When the (11-20) surface of CoFe (R-3m) (8.9 Å film) is calculated with DFT (PBE), the E_surf is 2.38 J m-2.